crystal & system & theory & remark & result \\
\hline
Gd-doped, O-deficient tetragonal Hf$_{0.5}$Zr$_{0.5}$O$_2$ (P42/nmc) with Gd on 12.5% of cation sites and compensating vacancies on 3.12% of O sites & epitaxial constraint: polar phase (001), biaxial strain +2%, orientation of lowest energy for this phase, 1 SQS, Hf$_{14}$Zr$_{14}$Gd$_4$O$_{62}$ & r²SCAN+rVV10 & the tetragonal cell is distorted, and is tetragonal only on average & volume per cation 35.27 Å^3; mean of the two in-plane normal stresses (positive in tension) 7.8 GPa \\
scandium-doped ZrO$_2$ in the polar Pca2_1 phase, Sc on 6.25% of cation sites with compensating V_O on 1.56% of O sites & epitaxial constraint: polar phase (111), biaxial strain +1%, orientation of lowest energy for this phase, 1 SQS, Zr$_{30}$Sc$_2$O$_{63}$ & r²SCAN+rVV10 & - & volume per cation 34.27 Å^3; mean of the two in-plane normal stresses (positive in tension) 3.2 GPa \\
wurtzite GaN doped with Sc (33.3% of all cation sites), with the dopants filling adjacent c-planes in sequence & Ga$_{32}$Sc$_{16}$N$_{48}$ cell at zero stress, most favorable ferroelectric switching path found without constraints in 48 formula units & r²SCAN+rVV10 & - & average volume per cation in the transition-state structure 25.05 Å^3; ratio of lattice constants c/a at the transition state 1.615; computed energy gap (at the transition state) 2.51 eV \\
polar orthorhombic (Pca21) ZrO2 with Al on 6.25% of the cation sites and compensating vacancies on 1.56% of the O sites & (001) film at +1% biaxial strain, one quasi-random Zr30Al2O63 cell, uniform polarization reversal with oxygen crossing the cation planes, through Pbcm & r²SCAN+rVV10 & - & average volume per cation in the transition-state structure 33.24 Å^3; computed energy gap (at the transition state) 3.76 eV \\
polar orthorhombic (Pca21) Hf$_{0.5}$Zr$_{0.5}$O$_2$ with Te on 12.5% of the cation sites & σ = 0, Hf$_{14}$Zr$_{14}$Te$_4$O$_{64}$ SQS (one configuration), homogeneous P reversal through Pbcm, O anions traversing the metal planes & r²SCAN+rVV10 & - & average volume per cation in the transition-state structure 33.87 Å^3; computed energy gap (at the transition state) 3.61 eV \\
gadolinium-doped Hf$_{0.5}$Zr$_{0.5}$O$_2$ in the polar Pca2_1 phase, Gd on 6.25% of cation sites with compensating V_O on 1.56% of O sites & Hf$_{15}$Zr$_{15}$Gd$_2$O$_{63}$ SQS (one configuration), (111) film strained biaxially by -2%, collective polarization reversal, anions crossing the cation planes, Pbcm-mediated & r²SCAN+rVV10 & 4f levels left out & average volume per cation in the transition-state structure 32.67 Å^3; computed energy gap (at the transition state) 3.84 eV \\
polar orthorhombic (Pca21) ZrO$_2$ with Te on 6.25% of the cation sites & stress-free, one Zr$_{30}$Te$_2$O$_{64}$ SQS, homogeneous ferroelectric reversal along the tetragonal-mediated path & r²SCAN+rVV10 & - & average volume per cation in the transition-state structure 34.39 Å^3; computed energy gap (at the transition state) 3.63 eV \\
rock-salt AlN co-doped with 16.7 at.% Ca and 8.33 at.% Ta (cation basis) & fully relaxed Al$_{36}$Ca$_8$Ta$_4$N$_{48}$ supercell, one special quasi-random structure & r²SCAN+rVV10 & - & volume per cation 19.17 Å^3 \\
wurtzite AlN with Mg on 25% of the cation sites and Ta on 12.5% of the cation sites & (0001) film at +1% biaxial strain, one quasi-random Al30Mg12Ta6N48 cell & r²SCAN+rVV10 & - & volume per cation 22.86 Å^3; lattice constant ratio (c/a) 1.538; internal parameter u averaged over the cell 0.3910; mean of the two in-plane normal stresses (positive in tension) 3.1 GPa \\
Cd-doped, O-deficient tetragonal HfO$_2$ (P42/nmc) with Cd on 6.25% of cation sites and compensating vacancies on 3.12% of O sites & fully relaxed Hf$_{30}$Cd$_2$O$_{62}$ supercell, one special quasi-random structure & r²SCAN+rVV10 & the tetragonal cell is distorted, and is tetragonal only on average & volume per cation 33.19 Å^3 \\
layered hexagonal (held flat) GaN with Zn on 12.5% of the cation sites and Ti on 12.5% of the cation sites & stress-free, one quasi-random Ga36Zn6Ti6N48 cell & r²SCAN+rVV10 & - & volume per cation 22.33 Å^3; lattice constant ratio (c/a) 1.395 \\
HfO$_2$ (polar orthorhombic, No. 29) doped with Y on 3.12% of cation sites and F on 1.56% of anion sites & unstressed, a single quasi-random Hf$_{31}$YO$_{63}$F supercell, uniform P reversal in which polar and spacer layers trade places & r²SCAN+rVV10 & another path to the same state is lower & average volume per cation in the transition-state structure 35.36 Å^3; computed energy gap (at the transition state) 5.53 eV \\
Pca2_1 Hf$_{0.5}$Zr$_{0.5}$O$_2$:La with 6.25% La on the cation sublattice and 1.56% compensating plus 1.56% uncompensated V_O on the O sublattice & fully relaxed Hf$_{15}$Zr$_{15}$La$_2$O$_{62}$ supercell, one special quasi-random structure & r²SCAN+rVV10 & - & volume per cation 34.03 Å^3; average polar distortion amplitude per anion, measured from the fluorite positions 0.278 Å \\
La-doped wurtzite GaN with La on 16.7% of cation sites & (0001) film, biaxial strain ε = -2%, one Ga$_{40}$La$_8$N$_{48}$ quasirandom cell, lowest-lying unconstrained +P to −P path found, 48 f.u. & r²SCAN+rVV10 & - & average volume per cation in the transition-state structure 24.96 Å^3; ratio of lattice constants c/a at the transition state 1.684; computed energy gap (at the transition state) 1.55 eV \\
antipolar o-HfO$_2$ (Pbca) with 9.38% Ni cation substitution compensated by 4.69% vacancies on the O sublattice & fully relaxed Hf$_{29}$Ni$_3$O$_{61}$ supercell, one special quasi-random structure & r²SCAN+rVV10 & an electronic state is unsure & volume per cation 32.72 Å^3; total spin magnetic moment per cell, from a ferromagnetic starting configuration 6 μB \\
Lu-doped wurtzite AlN with Lu on 16.7% of cation sites & (0001) epitaxial film, -1% biaxial strain, alloy modeled by one Al$_{40}$Lu$_8$N$_{48}$ SQS & r²SCAN+rVV10 & - & volume per cation 22.21 Å^3; lattice constant ratio (c/a) 1.603; internal parameter u averaged over the cell 0.3827; mean of the two in-plane normal stresses (positive in tension) -3.9 GPa \\
barium-doped ZrO$_2$ in the polar Pca2_1 phase, Ba on 3.12% of cation sites with compensating V_O on 1.56% of O sites & Zr$_{31}$BaO$_{63}$ SQS (one configuration), (111) film strained biaxially by +1%, collective polarization reversal, anions crossing the cation planes, Pbcm-mediated & r²SCAN+rVV10 & - & average volume per cation in the transition-state structure 34.03 Å^3; computed energy gap (at the transition state) 3.91 eV \\
Lu-doped wurtzite GaN with Lu on 16.7% of cation sites & (0001) film, biaxial strain ε = -3%, one Ga$_{40}$Lu$_8$N$_{48}$ quasirandom cell, lowest-lying unconstrained +P to −P path found, 48 f.u. & r²SCAN+rVV10 & - & average volume per cation in the transition-state structure 23.75 Å^3; ratio of lattice constants c/a at the transition state 1.727; computed energy gap (at the transition state) 2.23 eV \\
polar orthorhombic (Pca21) Hf$_{0.5}$Zr$_{0.5}$O$_2$ with Ce on 6.25% of the cation sites & (001) epitaxial film, 0% biaxial strain, alloy modeled by one Hf$_{15}$Zr$_{15}$Ce$_2$O$_{64}$ SQS & r²SCAN+rVV10 & - & volume per cation 33.99 Å^3; average polar distortion amplitude per anion, measured from the fluorite positions 0.279 Å; mean of the two in-plane normal stresses (positive in tension) 0.0 GPa \\
polar orthorhombic (Pca21) Hf0.5Zr0.5O2 with Be on 3.12% of the cation sites and compensating vacancies on 1.56% of the O sites & (111) film at 0% biaxial strain, one quasi-random Zr16Hf15BeO63 cell & r²SCAN+rVV10 & - & volume per cation 33.58 Å^3; average polar distortion amplitude per anion, measured from the fluorite positions 0.235 Å; mean of the two in-plane normal stresses (positive in tension) 0.3 GPa \\
wurtzite-structure GaN containing 16.7 at.% calcium and 16.7 at.% titanium relative to total cations & (0001) epitaxial film, +2% biaxial strain, alloy modeled by one Ga$_{32}$Ca$_8$Ti$_8$N$_{48}$ SQS & r²SCAN+rVV10 & - & volume per cation 25.25 Å^3; lattice constant ratio (c/a) 1.530; internal parameter u averaged over the cell 0.3914; mean of the two in-plane normal stresses (positive in tension) 5.5 GPa \\
polar orthorhombic (Pca21) Hf$_{0.5}$Zr$_{0.5}$O$_2$ with Ti on 6.25% of the cation sites & uniform switching with polar-spacer interchange, (111) film, ε$_{biax}$ = 0%, one quasirandom Hf$_{15}$Zr$_{15}$Ti$_2$O$_{64}$ cell & r²SCAN+rVV10 & another path to the same state is lower & average volume per cation in the transition-state structure 34.78 Å^3; computed energy gap (at the transition state) 3.88 eV \\
Gd-doped, O-deficient tetragonal HfO$_2$ (P42/nmc) with Gd on 6.25% of cation sites and compensating vacancies on 1.56% of O sites & epitaxial constraint: polar phase (111), biaxial strain -1%, orientation of lowest energy for this phase, 1 SQS, Hf$_{30}$Gd$_2$O$_{63}$ & r²SCAN+rVV10 & the tetragonal cell is distorted, and is tetragonal only on average & volume per cation 33.38 Å^3; mean of the two in-plane normal stresses (positive in tension) -0.7 GPa \\
sphalerite-type Al$_{0.75}$Sc$_{0.25}$N with Ca and Zr occupying 4.17% and 4.17% of the cation sublattice, respectively & fully relaxed Al$_{32}$Sc$_{12}$Zr$_2$Ca$_2$N$_{48}$ supercell, one special quasi-random structure & r²SCAN+rVV10 & - & volume per cation 23.55 Å^3 \\
non-polar orthorhombic (Pbcn) HfO2 with Mn on 3.12% of the cation sites and compensating vacancies on 1.56% of the O sites & stress-free, one quasi-random Hf31MnO63 cell & r²SCAN+rVV10 & - & volume per cation 36.39 Å^3; total spin magnetic moment per cell, from a ferromagnetic starting configuration 5 μB \\
Si:Hf$_{0.5}$Zr$_{0.5}$O$_2$ in the antipolar Pbca phase, 6.25 cation% Si & epitaxial constraint: polar phase (111), biaxial strain -2%, orientation of lowest energy for this phase, 1 SQS, Hf$_{15}$Zr$_{15}$Si$_2$O$_{64}$ & r²SCAN+rVV10 & - & volume per cation 32.36 Å^3; mean of the two in-plane normal stresses (positive in tension) -4.9 GPa \\
rs-Al$_{0.75}$Sc$_{0.25}$N doped with 18.8 cat.% Ca and compensated by V_N on 6.25% of the N sites & fully relaxed Al$_{27}$Sc$_{12}$Ca$_9$N$_{45}$ supercell, one special quasi-random structure & r²SCAN+rVV10 & - & volume per cation 21.62 Å^3 \\
polar orthorhombic (Pca21) HfO$_2$ with Ce on 6.25% of the cation sites & σ = 0, Hf$_{30}$Ce$_2$O$_{64}$ SQS (one configuration), homogeneous P reversal through Pbcm, O anions traversing the metal planes & r²SCAN+rVV10 & - & average volume per cation in the transition-state structure 32.80 Å^3; computed energy gap (at the transition state) 2.39 eV \\
monoclinic P21/c HfO$_2$ doped with 6.25% Si on the cation sites & epitaxial constraint: polar phase (111), biaxial strain -3%, orientation of lowest energy for this phase, 1 SQS, Hf$_{30}$Si$_2$O$_{64}$ & r²SCAN+rVV10 & the monoclinic phase is strongly distorted & volume per cation 33.48 Å^3; mean of the two in-plane normal stresses (positive in tension) -5.3 GPa \\
zb-GaN:Ti with Ti on 18.8% of cation sites and compensating cation vacancies on 6.25% & fully relaxed Ga$_{36}$Ti$_9$N$_{48}$ supercell, one special quasi-random structure & r²SCAN+rVV10 & - & volume per cation 22.97 Å^3 \\
sphalerite-type AlN with Zn and Ti occupying 25% and 25% of the cation sublattice, respectively & fully relaxed Al$_{24}$Zn$_{12}$Ti$_{12}$N$_{48}$ supercell, one special quasi-random structure & r²SCAN+rVV10 & - & volume per cation 22.34 Å^3 \\
Al,Ti-codoped polar orthorhombic (Pca2_1) HfO$_2$ with Al on 6.25% and Ti on 3.12% of the cation sites and compensating vacancies on 1.56% of the O sites & unstressed, a single quasi-random Hf$_{29}$Al$_2$TiO$_{63}$ supercell, uniform P reversal in which polar and spacer layers trade places & r²SCAN+rVV10 & - & average volume per cation in the transition-state structure 34.54 Å^3; computed energy gap (at the transition state) 3.80 eV \\